formula  case  theory  remark  gas-phase electronic part of the Gibbs energy barrier at 25 °C [kJ/mol]  continuum solvation part of the Gibbs energy barrier at 25 °C [kJ/mol]  zero-point part of the Gibbs energy barrier at 25 °C [kJ/mol]  thermal enthalpy part of the Gibbs energy barrier at 25 °C [kJ/mol]  entropic (-TΔS) part of the Gibbs energy barrier at 25 °C [kJ/mol]
aqueous oxidation of the Si-Si bond of SiF2-Si on an edge of a ten-atom cage cut from silicon and capped with H, as on a (100) face (a cluster model of silicon) by peracetic acid  reactants plus 3 explicit H2O, etchant conc. 1 M, multistep oxidative route  ωB97M-V/SMD//B3LYP-D4  this method missed its lab check  41.9  -51.0  1.3  0.5  57.7
Si–Ge bond cleavage in Si(OH)₃-GeH₃ (a cluster model of SiGe) by OH⁻ in aqueous solution  3 extra explicit H2O, [etchant] = 1 M, associative pathway  ωB97M-V/SMD//B3LYP-D4  this method missed its lab check; ωB97M-V's barriers for Ge and SiGe are far above those from measured etch rates  23.8  21.1  -1.8  -4.0  12.3
aqueous cleavage of the Si-H bond of Si(OSiH3)(SiH3)(OH)-H (a cluster model of silicon with oxygen) by HF2⁻  3 extra explicit H2O, [etchant] = 1 M, associative pathway  ωB97M-V/SMD//B3LYP-D4  this method missed its lab check  -85.3  69.4  3.1  -1.0  56.8
aqueous cleavage of the Si-H bond of Si(OSiH3)3-H (a cluster model of silicon's native oxide) by acid hydrolysis with H3O⁺  3 extra explicit H2O, [etchant] = 1 M, associative pathway  ωB97M-V/SMD//B3LYP-D4  this method missed its lab check; probably too high, as the hydronium must stay beside the bond  137.4  -64.3  2.7  -7.4  72.8
aqueous cleavage of the Si-O bond of Si(OSi(OH)3)(OH)2-OSi(OH)3 (a cluster model of SiO2) by OH⁻  3 extra explicit H2O, [etchant] = 1 M, associative pathway  ωB97M-V/SMD//B3LYP-D4  this method missed its lab check  17.9  23.5  4.8  -3.7  8.3
aqueous cleavage of the Si-B bond of Si(OH)3-BH3⁻ (a cluster model of boron-doped silicon) by water  pure water, 3 explicit water molecules added, direct reaction, no adduct formed  ωB97M-V/SMD//B3LYP-D4  this method missed its lab check  32.4  70.7  -4.0  -4.6  51.1
the aqueous cleavage of the Si-N bond of Si(NHSiH3)2F-NHSiH3 (a cluster model of silicon nitride) by HF2⁻  3 further explicit waters, etchant at 1 mol/L, associative path  ωB97M-V/SMD//B3LYP-D4  this method missed its lab check; ωB97M-V's Si-N barriers are far below those from measured etch rates  -104.3  83.4  7.2  1.3  49.8
the aqueous oxidation of the Si-H bond of SiF3-H by peracetic acid  3 further explicit waters, etchant at 1 mol/L, multistep oxidation  ωB97M-V/SMD//B3LYP-D4  this method missed its lab check; B3LYP-D4 and ωB97M-V disagree, so the saddle may be misplaced; probably too high, as this functional overestimates saddles with a long O-O bond  48.4  -27.0  0.9  -0.8  52.7
the aqueous oxidation of the Si-Si bond of Si(SiH3)(OH)2-SiH3 (a cluster model of silicon) by peracetic acid  3 further explicit waters, etchant at 1 mol/L, multistep oxidation  ωB97M-V/SMD//B3LYP-D4  this method missed its lab check  19.4  0.3  4.5  0.4  51.6
aqueous-phase Si–Ge bond scission by HF₂⁻ in the Si(OSiH₃)₂(GeH₃)-GeH₃ model cluster for SiGe under native oxide  3 extra explicit H2O, [etchant] = 1 M, associative pathway  ωB97M-V/SMD//B3LYP-D4  this method missed its lab check; ωB97M-V's barriers for Ge and SiGe are far above those from measured etch rates  -66.3  55.4  0.1  -2.3  62.1
HF₂⁻-induced Si–C bond scission in Si(OSiH₃)₂(OH)–CH₃ (low-k OSG cluster model) in aqueous solution  3 extra explicit H2O, [etchant] = 1 M, associative pathway  ωB97M-V/SMD//B3LYP-D4  this method missed its lab check  47.5  53.1  3.5  0.5  54.2
the aqueous cleavage of the Si-N bond of Si(OH)3-NHSiH3 (a cluster model of silicon nitride) by HCl  3 further explicit waters, etchant at 1 mol/L, its parts already together, associative path  ωB97M-V/SMD//B3LYP-D4  this method missed its lab check; ωB97M-V's Si-N barriers are far below those from measured etch rates  69.6  -28.6  0.2  -1.1  3.9
aqueous cleavage of the Si-C bond of Si(OH)3-CH=CH2 (a cluster model of a low-k film, as made or after a plasma) by HF2⁻  3 extra explicit H2O, [etchant] = 1 M, associative pathway  ωB97M-V/SMD//B3LYP-D4  this method missed its lab check  15.9  42.3  6.7  -1.3  56.3
aqueous cleavage of the Si-O bond of Si(OH)2-O in the ring Si(OH)2O(Si(OH)2O) (a cluster model of strained SiO2) by acid hydrolysis with H3O⁺  3 extra explicit H2O, [etchant] = 1 M, associative pathway  ωB97M-V/SMD//B3LYP-D4  this method missed its lab check; the vibrations don't confirm a saddle; probably too high, as the hydronium must stay beside the bond  1.8  -24.4  11.0  -3.3  59.7
B–O bond cleavage in B(OH)₂-OSi(OH)₃ (a borosilicate glass cluster model) by H₃PO₄ in aqueous solution  2 extra explicit H2O, [etchant] = 1 M, associative pathway  ωB97M-V/SMD//B3LYP-D4  this method missed its lab check  -93.1  79.2  9.3  -3.7  62.5
aqueous-phase hydrolysis of the Si-N linkage by water in the Si(CH₃)₂(NH₂)-NHSiH₃ cluster representing SiCN  pure water, 3 explicit water molecules added, direct reaction, no adduct formed  ωB97M-V/SMD//B3LYP-D4  this method missed its lab check; a lower path may exist; ωB97M-V's Si-N barriers are far below those from measured etch rates  119.6  -54.1  5.2  -1.7  48.2
the aqueous cleavage of the Si-O bond of Si(CH3)2F-OSiH3 (a cluster model of a low-k organosilicate) by water  3 further explicit waters, in pure water, associative path  ωB97M-V/SMD//B3LYP-D4  this method missed its lab check; a lower path may exist  91.8  -33.5  -0.1  -3.9  52.9
aqueous oxidation of the Si-Si bond of Si(OH)3-SiH2BH3⁻ (a cluster model of boron-doped silicon) by peracetic acid  concerted oxidation with 3 additional explicit waters, etchant concentration 1 mol L⁻¹  ωB97M-V/SMD//B3LYP-D4  this method missed its lab check  -12.1  45.0  6.8  -2.3  59.5
aqueous-phase oxidation of GeH₂(SiH₃)-SiH₃ (a model cluster for SiGe) with Cl₂ at the Ge-Si bond  concerted oxidation with 3 additional explicit waters, etchant concentration 1 mol L⁻¹  ωB97M-V/SMD//B3LYP-D4  this method missed its lab check; ωB97M-V's barriers for Ge and SiGe are far above those from measured etch rates  72.9  -26.6  5.4  1.6  50.5
Si-H bond oxidation by ClO⁻ in water (Si cluster model SiH(SiH₃)₂-H)  reactants plus 3 explicit H2O, etchant conc. 1 M, multistep oxidative route  ωB97M-V/SMD//B3LYP-D4  this method missed its lab check  -18.5  61.5  3.5  -0.2  53.1
the aqueous cleavage of the Si-N bond of SiH3-NHSiH3 (a cluster model of hydrogen-rich nitride or polysilazane) by F⁻  3 further explicit waters, etchant at 1 mol/L, associative path  ωB97M-V/SMD//B3LYP-D4  this method missed its lab check; rough, as its top isn't a saddle; ωB97M-V's Si-N barriers are far below those from measured etch rates  -3.3  32.5  -1.5  1.2  46.0
solution-phase oxidation by HO₂⁻ of the Ge–Si linkage in Ge(SiH₃)₂(OH)–SiH₃ (a cluster mimicking SiGe, with water as solvent)  reactants plus 3 explicit H2O, etchant conc. 1 M, multistep oxidative route  ωB97M-V/SMD//B3LYP-D4  this method missed its lab check; ωB97M-V's barriers for Ge and SiGe are far above those from measured etch rates  26.3  15.6  -2.2  -1.3  2.1
the aqueous cleavage of the Sn-N bond of Sn(OH)3-NHSn(OH)3 (a cluster model of the oxidised surface of a nitride of Sn) by H2O2 (keeping its O-O bond)  3 further explicit waters, etchant at 1 mol/L, a path on which the metal first binds the new group  ωB97M-V/SMD//B3LYP-D4  this method missed its lab check; a lower path may exist; the metal has fewer neighbors than in many solids, so may react far more easily than its film; the metal may hold too few waters; ωB97M-V's barriers on metals are below measured ones; forms with a further bridge, which can be much lower, were left out  94.5  7.1  -1.5  -1.2  2.8
H₃O⁺-assisted cleavage of the Ta–N bond in TaO(OH)₂-NHTaO(OH)₂ (a model cluster for the oxidized tantalum nitride surface) by HF in water  route starting with metal binding of the new group, in 1 M pre-associated etchant with 3 extra explicit solvent waters  ωB97M-V/SMD//B3LYP-D4  this method missed its lab check; the metal has fewer neighbors than in many solids, so may react far more easily than its film; the metal may hold too few waters; ωB97M-V's barriers on metals are below measured ones; forms with a further bridge, which can be much lower, were left out  67.3  -7.8  -4.6  -0.8  0.4
Si-Si bond-breaking attack of OH⁻(aq) on the SiH₂(OH)-SiH₂OH cluster model of silicon  3 extra explicit H2O, [etchant] = 1 M, associative pathway  ωB97M-V/SMD//B3LYP-D4  this method missed its lab check  44.5  -5.1  0.5  -2.0  4.8
aqueous cleavage of the B-O bond of B(OH)2-OPO(OH)2 (a cluster model of borophosphosilicate glass) by water  microsolvated by 3 additional waters, in pure water, associative channel  ωB97M-V/SMD//B3LYP-D4  this method missed its lab check  109.3  -94.6  1.7  -1.8  5.9
the aqueous cleavage of the Ta-O bond of TaO(OH)2-OTaO(OH)2 (a cluster model of Ta2O5) by H2SO4  3 further explicit waters, etchant at 1 mol/L, its parts already together, a path on which the metal first binds the new group  ωB97M-V/SMD//B3LYP-D4  this method missed its lab check; the metal has fewer neighbors than in many solids, so may react far more easily than its film; the metal may hold too few waters; ωB97M-V's barriers on metals are below measured ones; forms with a further bridge, which can be much lower, were left out  27.8  34.3  -2.7  -1.8  2.6
the aqueous cleavage of the In-O bond of In(OH)2(H2O)-OIn(OH)2(H2O) (a cluster model of In2O3) by oxalic acid  3 further explicit waters, etchant at 1 mol/L, a path on which the metal first binds the new group  ωB97M-V/SMD//B3LYP-D4  this method missed its lab check; rough, as its top isn't a saddle; the metal has fewer neighbors than in many solids, so may react far more easily than its film; the metal may hold too few waters; ωB97M-V's barriers on metals are below measured ones; forms with a further bridge, which can be much lower, were left out  35.6  17.0  0.4  -2.2  3.9
the aqueous cleavage of the Ga-P bond of Ga(OH)2(H2O)-PH2 (a cluster model of GaP) by acid hydrolysis with H3O⁺  no further explicit waters, etchant at 1 mol/L, hydrolysis  ωB97M-V/SMD//B3LYP-D4  this method missed its lab check; the metal has fewer neighbors than in many solids, so may react far more easily than its film; the metal may hold too few waters; with so few waters the separated reactants lie too high, so the etchant seems too reactive; ωB97M-V's barriers on metals are below measured ones  80.7  14.5  -13.3  -2.4  5.0
aqueous cleavage of the Hf-O bond of Hf(OH)3-OY(OH)2(H2O) (a cluster model of doped or mixed HfO2) by acid hydrolysis with H3O⁺  3 extra explicit H2O, [etchant] = 1 M, hydrolysis pathway  ωB97M-V/SMD//B3LYP-D4  this method missed its lab check; the metal has fewer neighbors than in many solids, so may react far more easily than its film; the metal may hold too few waters; ωB97M-V's barriers on metals are below measured ones; forms with a further bridge, which can be much lower, were left out  86.7  -33.9  -11.4  1.1  -3.1
aqueous-phase Ge–H bond breaking by the OH⁻ ion in Ge(GeH₃)₂(OH)-H (a molecular model of germanium)  3 extra explicit H2O, [etchant] = 1 M, associative pathway  ωB97M-V/SMD//B3LYP-D4  this method missed its lab check; rough, as its top isn't a saddle; ωB97M-V's barriers for Ge and SiGe are far above those from measured etch rates  -11.5  48.1  4.2  -2.9  60.5
Si–N bond scission by aqueous HF/H₃PO₄ in the SiN_x model cluster Si(NHSiH₃)₂(OH)-NHSiH₃  extra explicit H2O: 3, etchant: 1 mol/L, preassociated, mechanism: associative  ωB97M-V/SMD//B3LYP-D4  this method missed its lab check; another path, with a much lower barrier, may be taken instead; ωB97M-V's Si-N barriers are far below those from measured etch rates  115.2  -18.8  -10.5  2.2  -7.2